DFT results

In₂O₃ in the amorphous state, In atom (bonded to 5 O; 3.62 Å from the defect) at interstitial H (charge +1; as a hydroxyl; nearest metals In at 2.5 Å, In at 2.6 Å, In at 2.6 Å, In at 3.0 Å and In at 3.4 Å) / HSE06 on r2SCAN geometries (remark: such values missed their lab check, which had only other elements; a learned potential made the glass) / C_Q(¹¹⁵In): 259 MHz
In-Ga-Zn oxide (amorphous, 3:2:1 metal atomic ratio), In atom (bonded to 5 O; 3.53 Å from the defect) at an O vacancy (charge +2; the missing O was bonded to 1 In and 2 Ga; nearest metals Ga at 1.7 Å, In at 2.4 Å, Ga at 2.9 Å, Ga at 3.0 Å and In at 3.4 Å) / HSE06 on r2SCAN geometries (remark: such values missed their lab check, which had only other elements; a learned potential made the glass; includes a lasting rearrangement of the glass) / C_Q(¹¹⁵In): -338 MHz
In-Ga-Zn oxide (amorphous, 1:1:2 metal atomic ratio), In atom (bonded to 6 O; 2.71 Å from the defect) at interstitial H (charge -1; as a hydroxyl; nearest metals Zn at 2.4 Å, In at 2.6 Å, In at 2.7 Å, Ga at 2.9 Å and Zn at 2.9 Å) / LAK on r2SCAN geometries (remark: such values missed their lab check, which had only other elements; a learned potential made the glass; it may ionize in a larger cell; metals trap two of the electrons, and in HSE06 such forms are almost never as stable as charge +1; includes a lasting rearrangement of the glass; the sign means little, as η is near 1) / C_Q(¹¹⁵In): -331 MHz
amorphous In-Ga mixed oxide with a molar In-to-Ga ratio of 1:1, In atom (bonded to 5 O at 2.07 to 2.25 Å) (the higher in coupling of 2 such), quenched sample no. 8, free of defects / LAK on r2SCAN geometries (remark: such values missed their lab check, which had only other elements; a learned potential made the glass) / C_Q(¹¹⁵In): 300 MHz
amorphous In-Ga oxide (In:Ga = 2:1), In atom (bonded to 6 O and 1 H; to 6 O without the defect; 2.43 Å from the defect) at an O vacancy holding one H (charge -1; as H on metal; the missing O was bonded to 2 In and 1 Ga; nearest metals In at 1.6 Å, Ga at 1.8 Å, In at 2.2 Å, In at 3.5 Å and In at 3.5 Å) / LAK on r2SCAN geometries (remark: such values missed their lab check, which had only other elements; a learned potential made the glass; it may ionize in a larger cell; metals trap two of the electrons, and in HSE06 such forms are almost never as stable as charge +1; the sign means little, as η is near 1) / C_Q(¹¹⁵In): -242 MHz
amorphous In-Zn mixed oxide with a molar In-to-Zn ratio of 2:1, In atom (bonded to 6 O; 3.49 Å from the defect) at interstitial H (charge -1; as H on metal; nearest metals Zn at 2.0 Å, In at 2.0 Å, Zn at 2.0 Å, Zn at 2.3 Å and Zn at 3.1 Å) / HSE06 on r2SCAN geometries (remark: such values missed their lab check, which had only other elements; a learned potential made the glass; it may ionize in a larger cell; usually not the lowest form at this charge; the sign means little, as η is near 1) / C_Q(¹¹⁵In): -142 MHz
amorphous In-Ga-Zn oxide (In:Ga:Zn = 10:1:1), In atom (with a share of the trapped electrons; neighbours O at 2.10, 2.20, 2.24 and 2.26 Å; nearest metal In at 2.75 Å; 2.78 Å from the defect) at an O vacancy holding one H (charge -1; as H on metal; the missing O was bonded to 4 In; nearest metals In at 2.0 Å, In at 2.4 Å, Zn at 2.6 Å, In at 2.8 Å and In at 2.8 Å) / HSE06 on r2SCAN geometries (remark: such values missed their lab check, which had only other elements; a learned potential made the glass; it may ionize in a larger cell; metals trap two of the electrons, and in HSE06 such forms are almost never as stable as charge +1; includes a lasting rearrangement of the glass) / C_Q(¹¹⁵In): -284 MHz / η (EFG): 0.18
amorphous In-Zn mixed oxide with a molar In-to-Zn ratio of 1:2, In atom (with a share of the trapped electrons; neighbours O at 2.13, 2.25 and 2.27 Å; nearest metal Zn at 3.07 Å; 2.42 Å from the defect) at interstitial H (charge -1; as a hydroxyl; nearest metals In at 2.4 Å, Zn at 2.5 Å, Zn at 2.5 Å, In at 2.6 Å and Zn at 3.4 Å) / HSE06 on r2SCAN geometries (remark: such values missed their lab check, which had only other elements; a learned potential made the glass; it may ionize in a larger cell; metals trap two of the electrons, and in HSE06 such forms are almost never as stable as charge +1) / C_Q(¹¹⁵In): -308 MHz / η (EFG): 0.43